First-principles data

| Compound | Symmetry | System | Method | Softest optical mode frequency at q = 0 (negative if unstable) [cm-1] |
|---|---|---|---|---|
| intermetallic V2In | I4/mmm, #139 | biaxial ε∥ = -2%, (001) plane | N12 | 153.9 |
| As4Se4Br3Cl | Cm, #8 | using the Sb4Se4Br3Cl cell parameters | r2SCAN+D3(BJ) | -75.18 |